DFT results

fluorine-modified bixbyite In2O3(111) with bridging fluorine at an areal density of 3.4 atoms/nm², etch step *InF + *O + HF(g) + H2O(g) → *InF-F + *O-H + H2O(g) (HF splitting its H-F bond over InF and O, with H2O as the proton's relay), at a site with one In that starts bonded to O at 2.15, O at 2.16, O at 2.20, O at 2.25, O at 2.27 and F at 2.28 Å, 1.78 nm² cell by HSE06-D3(BJ)//r2SCAN+rVV10 (remark: not checked against measurements; no saddle was found; other bonds change too; the barrier from the intact adsorbed state is unknown; the path is probably at a poor site) => effective barrier (largest energy rise from an earlier to a later state along the pathway, including desorption) 0.45 eV
Bi-doped, O-deficient tetragonal Hf0.5Zr0.5O2 (P42/nmc) with Bi on 18.8% of cation sites and compensating vacancies on 4.69% of O sites, zero stress, one Hf13Zr13Bi6O61 special quasirandom structure (SQS) by PBEsol (remark: not checked against measurements; the tetragonal cell is distorted, and is tetragonal only on average) => computed E_gap (counting any defect levels) 3.37 eV